Crystal  Space group  Case  Functional  Remark  Result
zinc-blende SiGe  F-43m  P on Ge's site next to P on Si's site, an ordered alloy, charge 0, C3v symmetry, local vibrational mode: the only one, 2-fold degenerate  PBEsol at r²SCAN's lattice  -  harmonic vibrational frequency (64-site supercell, single k-point) 439 cm-1
amorphous InGaZnO4 with a surface OH density of 6.9 nm⁻²  -  band of the wag of SiH2 bonded to two O (one mode per cell) at the reacting site after the step O-SiH2(NHtBu)* + H2O → O-SiH2(OH)* + tBuNH2 (earlier: SiH2(NHtBu)2 binds at O-H and loses NHtBu as tBuNH2), cell area 1.2 nm²  PBEsol  such values missed their lab check in r2SCAN+rVV10; one small patch, and a learned potential made the glass; the product may have lower forms  vibrational frequency in the harmonic approximation 882 cm-1
(0001)-oriented β-Si3N4 with 6.0 NH2 and 6.0 NH surface species per nm²  -  band of the symmetric Si-O stretch of O bonded to C and Si (mixed with the Si-C stretch of CH2 bonded to C and Si; skeletal bend at Si bonded to C, N and two O; the higher in wavenumber of 2 such; one mode per cell) at the reacting site after the step N-H* + Si(nPr)(OMe)3 → N-Si(nPr)(OMe)2* + MeOH, cell area 1.5 nm²  rev-vdW-DF2  such values missed their lab check in r2SCAN+rVV10; the product may have lower forms  vibrational frequency in the harmonic approximation 744 cm-1
α-cristobalite SiO2(101) with 4.9 single silanols per nm²  -  band of the O-H stretch of OH bonded to Hf and Si (one mode per cell) at the reacting site after the step Hf-O-H* + SiMe3(NMe2) → Hf-O-SiMe3* + HNMe2 (earlier: HfCl4 binds at O-H and loses Cl as HCl, then H2O replaces the grafted group's Cl with OH, releasing HCl (three times)), 1.6 nm² cell  rev-vdW-DF2  such values missed their lab check in r2SCAN+rVV10; another conformer than in r2SCAN+rVV10; the product may have lower forms  vibrational frequency in the harmonic approximation 3589 cm-1
amorphous Al2O3 with 7.2 OH per nm²  -  band of the Al-O stretch of O bonded to two Al and Hf (one mode per cell) at the reacting site after the step O-H* + HfCl4 → O-HfCl3* + HCl, 1.1 nm² cell  r²SCAN+rVV10  such values missed their lab check in r2SCAN+rVV10; one small patch, and a learned potential made the glass; other bonds also changed, which the equation doesn't show; the product may have lower forms  vibrational frequency in the harmonic approximation 681 cm-1
zinc monoselenide (ZnSe)  -  Li_Zn-In_Zn, charge 0, Cs symmetry, local vibrational mode: the highest of 3  HSE06 at r²SCAN's lattice  -  harmonic vibrational frequency (64-site supercell, single k-point) 437 cm-1
otherwise H-covered Si(110)  -  band of the scissor of BH2 bonded to two Ge (one mode per cell) at the reacting site after the step B2H6(g) → BH3* + BH3(g) (at two bonded surface atoms (bare Ge and bare Ge)), 1.3 nm² cell  PBEsol  the product may have lower forms  vibrational frequency in the harmonic approximation 1010 cm-1
hydroxylated monoclinic HfO2(-111), with 2.3 terminal OH and 2.3 bridging OH per nm²  -  band of the bend of NH bonded to C and Hf (mixed with the symmetric Hf-O stretch of OH bonded to two Hf; skeletal bend at OH bonded to two Hf; the lower in wavenumber of 2 such; one mode per cell) at the reacting site after the step OH* + aniline → NHPh* + H2O, 1.3 nm² cell  r²SCAN+rVV10  such values missed their lab check in r2SCAN+rVV10; the product may have lower forms; less sure, as it couples to atoms that were held  vibrational frequency in the harmonic approximation 456 cm-1
molybdenite (moly disulfide)  P6_3/mmc, No. 194  v_S-N_S, 2H polytype, at the measured lattice, charge -1, C3v symmetry, local vibrational mode: the highest of 2, 2-fold degenerate  RPBE  -  vibrational frequency in the harmonic approximation 652 cm-1
monoclinic zirconium(IV) oxide  P2_1/c, No. 14  Si_Zr-Ge_Zr, charge +1, C1 symmetry, local vibrational mode: the 2nd highest of 3, mainly a stretch of O-Si  r2SCAN  its lab check passed, but had no case like this  vibrational frequency in the harmonic approximation 890 cm-1; harmonic vibrational frequency with silicon-30 substituted for the defect's silicon-28 atom 884 cm-1; harmonic wavenumber after ¹⁶O → ¹⁸O isotopic substitution of one oxygen atom 1.64 Å from the defect's silicon 858 cm-1
uncovered GaN(10-10)  -  band of the antisymmetric C-H stretch of CH3 bonded to N (mixed with the symmetric C-H stretch of CH3 bonded to N; the 3rd highest in wavenumber of 3 such; one mode per cell) at the reacting site after the step Hf(NMe2)4 → Hf(NMe2)3* + NMe2*, cell area 1.0 nm²  PBEsol  the product may have lower forms  vibrational frequency in the harmonic approximation 2877 cm-1
zinc-blende GaAs  F-43m  O on As's site next to Si on Ga's site, charge +2, Cs symmetry, local vibrational mode: the 4th highest of 4  r2SCAN  -  vibrational frequency in the harmonic approximation 329 cm-1; harmonic vibrational frequency with silicon-30 substituted for the defect's silicon-28 atom 322 cm-1; harmonic wavenumber after ¹⁶O → ¹⁸O isotopic substitution of the defect's oxygen 325 cm-1
indium monophosphide (InP)  -  P_In-Cd_In, charge +1, Cs symmetry, local vibrational mode: the 9th highest of 9 found about its light atoms, in a phonon gap  r2SCAN  its lab check passed, but had no case like this; further local modes may be missing  vibrational frequency in the harmonic approximation 184 cm-1
adsorbate-free Cu(100)  -  band of the Mo-Cl stretch of Cl bonded to Mo (one mode per cell) at the reacting site after the step MoO2Cl2 → MoO2Cl* + Cl*, cell area 1.0 nm²  rev-vdW-DF2  such values missed their lab check in r2SCAN+rVV10; the product may have lower forms  vibrational frequency in the harmonic approximation 404 cm-1
adsorbate-free Mo(110)  -  band of the rock of CH3 bonded to Si (mixed with the rock of CH3 bonded to Mo and Si; the lower in wavenumber of 2 such; one mode per cell) at the reacting site before the step F* + SiMe3* → SiMe3F (earlier: SiMe3F dissociates at its bond to F), cell area 1.1 nm²  PBEsol  such values missed their lab check in r2SCAN+rVV10  vibrational frequency in the harmonic approximation 696 cm-1
Ir(111), with a quarter layer of O in fcc hollows (2×2)  -  band of the bend of CH bonded to two C and Ir (mixed with the C-C stretch of CH bonded to two C and Ir; the 3rd highest in wavenumber of 6 such; 2 modes per cell) at the reacting site after the step RuCp2 → Ru(C5H5)* + C5H5*, 1.0 nm² cell  PBEsol  such values missed their lab check in r2SCAN+rVV10; the product may have lower forms  mean harmonic wavenumber weighted by IR intensity 1222 cm-1